Q: What does r2SCAN meta-GGA give for monoclinic Sc4SnTe4 (C2/m, monoclinic)?
A: The mean distance between the scandium site and the 6 closest atoms is 2.943 Å.

Q: What does HSE06 hybrid DFT give for monoclinic ScAl2BN4 (P2/m, monoclinic)?
A: The mean distance between the scandium site and the 6 closest atoms is 2.148 Å.

Task: estimate the HSE06+D3 result for monoclinic Sc2In2SeS5 (Cm, monoclinic).
Answer: mean distance between the scandium site and the 6 closest atoms 2.628 Å

Q: What does r2SCAN meta-GGA give for monoclinic Sc2Sb2Se3Te3 (Pm, monoclinic) (remark: doubtful: the cells may differ in a second way, such as a distortion that only some of them made, so their differences needn't come from the stated change)?
A: The mean distance between the scandium site and the 6 closest atoms is 2.926 Å.

Q: What does r2SCAN+D3(BJ) give for monoclinic ScSb3S2Se2Te2 (Cm, monoclinic)?
A: The mean distance between the scandium site and the 6 closest atoms is 2.730 Å.

Q: What does r2SCAN meta-GGA give for ScAlN2 (C2/m)?
A: The mean distance between the scandium site and the 6 closest atoms is 2.192 Å.

Task: estimate the r2SCAN meta-GGA result for Pb2ScNbO6 (C2/m).
Answer: mean distance between the scandium site and the 6 closest atoms 2.115 Å

Task: estimate the r2SCAN+D3(BJ) result for monoclinic Sc4SSeTe4 (Cm, monoclinic).
Answer: mean distance between the scandium site and the 6 closest atoms 2.860 Å

Q: What does DFT (PBEsol) give for thortveitite (Sc2Si2O7)?
A: The mean distance between the scandium site and the 6 closest atoms is 2.117 Å.

Q: What does r2SCAN meta-GGA give for monoclinic Sr2ScInTe4 (P2/m, monoclinic)?
A: The mean distance between the scandium site and the 6 closest atoms is 3.044 Å.

Task: estimate the r2SCAN+D3(BJ) result for Sc2Sb2S3Te3 (P2/m).
Answer: mean distance between the scandium site and the 6 closest atoms 2.763 Å